Formula  Theory  Remark  Result
P4/mbm V3B2(110)/Pnma NdRhO3(001) interface  r2SCAN+rVV10 with HSE06 band edges  this method failed a lab check: a barrier's change between two metals on one substrate; 4f levels left out  Ec − EF at the interface 0.872 eV; EF − Ev at the interface 1.39 eV
P63/mmc V2AlC(10-10) on P42/mnm TiO2(110)  r2SCAN+rVV10  -  minimum distance across the interface d_min 1.87 Å; interface dipole -0.736 eV
Cd0.5625Zn0.4375Se/Zn0.1875Cd0.1875Mg0.625S0.3125Se0.6875 heterojunction grown on InP(001)  HSE06 with spin–orbit coupling  -  Ec(Zn0.1875Cd0.1875Mg0.625S0.3125Se0.6875) - Ec(Zn0.4375Cd0.5625Se) 0.634 eV; Ev(Zn0.4375Cd0.5625Se) - Ev(Zn0.1875Cd0.1875Mg0.625S0.3125Se0.6875) 0.571 eV; calculated bandgap of Cd0.5625Zn0.4375Se 1.68 eV; calculated bandgap of Zn0.1875Cd0.1875Mg0.625S0.3125Se0.6875 2.89 eV
Ibam Ba2ZnBi2(011)/P6_3/m Si3N4(11-20) junction  r2SCAN+rVV10  -  work per unit area to separate the interface into two free surfaces 1.85 J/m^2; minimum distance across the interface d_min 2.02 Å; interface dipole -2.10 eV